{"compound": "SnGe", "space_group": "P-1", "system": "Al_Sn center (site 2 of 3), 1 in 12", "method": "hybrid DFT (HSE06)", "energy of substitution [eV]": 0.32}
{"compound": "Sr2HFCl2", "space_group": "P-4m2", "system": "I_Cl center, 1 in 16", "method": "mBEEF", "remark": "doubtful: it includes the strain energy of another functional's geometry", "energy of substitution [eV]": 1.74}
{"compound": "Pt5Au", "space_group": "P4/mmm", "system": "Al_Pt center (site 3 of 3), 1 in 20", "method": "DFT (PBEsol)", "energy of substitution [eV]": -2.84}
{"compound": "CoPtNi2Al4", "space_group": "P4mm", "system": "Ir_Co center, 1 in 4", "method": "MS-B86bl", "remark": "doubtful: it includes the strain energy of another functional's geometry", "energy of substitution [eV]": -0.61}
{"compound": "HfZrBi", "space_group": "Pnma", "system": "Mg_Bi center, 1 in 8", "method": "r2SCAN+SOC", "remark": "doubtful: it includes the strain energy of another functional's geometry", "energy of substitution [eV]": 1.83}
{"compound": "Ca2LaRuO6", "space_group": "Pc", "system": "Sr_Ca center (6-fold site), 1 in 8", "method": "TM", "remark": "not the ground state; doubtful: it includes the strain energy of another functional's geometry", "energy of substitution [eV]": 0.94}
{"compound": "Cu2FeSiSe4", "space_group": "Fmm2", "system": "Ga substituting for Si, 1 in 4", "method": "DFT (r2SCAN)", "energy of substitution [eV]": -0.38}
{"compound": "antiperovskite Mn4N", "space_group": "Pm-3m", "system": "In substituting for Mn (12-fold site), 1 in 32", "method": "optPBE-vdW", "remark": "doubtful: it includes the strain energy of another functional's geometry", "energy of substitution [eV]": -1.08}
{"compound": "In2Ga3As3Sb2", "space_group": "Cm", "system": "Te_As center (site 1 of 3), 1 in 9", "method": "hybrid DFT (HSE06)", "remark": "doubtful: it includes the strain energy of another functional's geometry", "energy of substitution [eV]": 0.77}
{"compound": "stannite Cu2CdSnS4", "space_group": "I-42m", "system": "Hg substituting for Cd, 1 in 4", "method": "DFT (PBEsol)", "energy of substitution [eV]": 0.83}
{"compound": "Rh2PdAl3", "space_group": "P4/mmm", "system": "Au substituting for Pd, 1 in 4", "method": "DFT (r2SCAN)", "energy of substitution [eV]": 1.18}
{"compound": "Hf4AlC2Se", "space_group": "P-6m2", "system": "Br_Se center, 1 in 4", "method": "MACE-MPA-0 (machine-learned potential)", "energy of substitution [eV]": 1.07}
{"compound": "indium monosulfide (InS)", "space_group": "Pnnm", "system": "Zr_In center, 1 in 16", "method": "hybrid DFT (HSE06)", "remark": "doubtful: it relaxed to a cell whose proportions differ from the given one's by over 8%", "energy of substitution [eV]": -0.17}
{"compound": "InAl5Sb6", "space_group": "Pm", "system": "Sn_Sb center (site 6 of 6), 1 in 12", "method": "PET-OMat-S (machine-learned potential)", "energy of substitution [eV]": 0.84}
{"compound": "zinc-blende MgSe", "space_group": "F-43m", "system": "Sb substituting for Mg, 1 in 27", "method": "r2SCAN+D4", "remark": "doubtful: it includes the strain energy of another functional's geometry", "energy of substitution [eV]": 5.02}
{"compound": "Sc4In2AlN7", "space_group": "C2/m", "system": "Ti_Sc center (site 2 of 2), 1 in 8", "method": "SevenNet-l3i5+D3(BJ) (machine-learned potential)", "energy of substitution [eV]": 0.82}
{"compound": "Cd2HgS3", "space_group": "Cm", "system": "Se_S center (site 2 of 6), 1 in 18", "method": "MS-B86bl", "remark": "doubtful: it includes the strain energy of another functional's geometry", "energy of substitution [eV]": -0.02}
{"compound": "Ti2CN", "space_group": "P3m1", "system": "Hf_Ti center (site 6 of 6), 1 in 24", "method": "DFT (PBEsol)", "energy of substitution [eV]": 0.23}
{"compound": "Sr3Ga8", "space_group": "C2/m", "system": "Sn substituting for Ga (site 2 of 4), 1 in 24", "method": "hybrid DFT (HSE06)", "energy of substitution [eV]": -0.11}
{"compound": "TiMo3S2Te6", "space_group": "Pm", "system": "Bi substituting for Mo (next to 2 S and 4 Te), 1 in 6", "method": "DFT (LDA)", "remark": "doubtful: it includes the strain energy of another functional's geometry", "energy of substitution [eV]": 3.21}
{"compound": "Ba2CuO3", "space_group": "Immm", "system": "Nb_Cu center, 1 in 5", "method": "hybrid DFT (HSE06)", "energy of substitution [eV]": -4.37}
{"compound": "CaScBi2", "space_group": "R-3m", "system": "Sb_Bi center, 1 in 14", "method": "DFT (PBEsol)", "energy of substitution [eV]": -0.36}
{"compound": "Mg2LaAg", "space_group": "F-43m", "system": "K substituting for La, 1 in 8", "method": "DFT (PBEsol)", "energy of substitution [eV]": 1.98}
{"compound": "RbLaTl2I6", "space_group": "R3", "system": "Pb_Tl center (site 1 of 2), 1 in 6", "method": "DFT (r2SCAN)", "energy of substitution [eV]": 1.78}